Crystal	Symmetry	Case	Theory	Result	expt.
TaSeS	#164	-	r²SCAN+rVV10	density 7.73 g/cm³; energy above competing phases 2 meV/atom; states at Fermi level 0.45 per eV per atom	-
Li2SrSnS4	#121	-	r²SCAN+rVV10	density 3.28 g/cm³; energy above competing phases -15 meV/atom; cohesive energy 4.06 eV/atom	density 3.296 g/cm³ (tetragonal, calculated from X-ray cell)
rubidium hexafluoronickelate(IV) (Rb2NiF6)	#225	-	r²SCAN+rVV10	density 4.00 g/cm³; energy above competing phases -113 meV/atom; cohesive energy 3.85 eV/atom	-
Bi2MnFeO6	#7	-	r²SCAN+U	density 8.29 g/cm³	-
Zr6FeAl2	#189	ISPIN = 1	r2SCAN	density 6.02 g/cm³; cohesive energy 5.37 eV/atom; states at Fermi level 1.175 per eV per atom	-
RbTiTe2	#160	-	r2SCAN	density 4.94 g/cm³; energy above competing phases 55 meV/atom; cohesive energy 3.50 eV/atom	-
S2O3Br3Cl	P-1	-	r²SCAN+D4	density 2.98 g/cm³	-
Ta2WCAs	#63	-	r2SCAN	density 14.58 g/cm³; energy above competing phases 202 meV/atom; cohesive energy 7.20 eV/atom; states at Fermi level 0.55 per eV per atom	-
CaRuSi	#129	-	r2SCAN	density 4.68 g/cm³; energy above competing phases -66 meV/atom; states at Fermi level 0.32 per eV per atom	-
antiperovskite Ti3TlN	-	-	r2SCAN	density 8.07 g/cm³; cohesive energy 5.05 eV/atom; states at Fermi level 0.43 per eV per atom	-
KAgTe	#67	-	r2SCAN	density 3.89 g/cm³; cohesive energy 2.63 eV/atom	-
Fe2OCl4	#12	-	r²SCAN+rVV10	density 3.12 g/cm³; energy above competing phases 38 meV/atom; cohesive energy 3.82 eV/atom	-